Calculated properties

* adsorbed MoCl<sub>5</sub> on Mo(321) with preadsorbed CH<sub>3</sub> at 7.2 per nm², 1.11 nm² cell: rev-vdW-DF2 (remark: the layer rearranges into a higher form than its reference, and a lower one may exist; the search may have missed a lower arrangement of the layer) Bader charge on the adsorbate (net) -1.77 e, change in work function due to adsorption 1.04 eV, highest harmonic wavenumber of the adsorbate 369 cm⁻¹
* CHOH* on p-cymene-precovered Ru(10-15) (0.6 cymene/nm²), 1.69 nm² cell, cymene: p-cymene: rev-vdW-DF2 (remark: the search may have missed a lower arrangement of the layer) Bader charge on the adsorbate (net) -0.31 e, change in work function due to adsorption 0.11 eV, highest harmonic wavenumber of the adsorbate 3290 cm⁻¹
* SiHCl3 adsorbed on Si-terminated Mo3Si(110) precovered with 3.7 PF3 per nm², 1.35 nm² cell: rev-vdW-DF2 Bader charge on the adsorbate (net) 0.01 e, change in work function due to adsorption -0.04 eV, highest harmonic wavenumber of the adsorbate 2093 cm⁻¹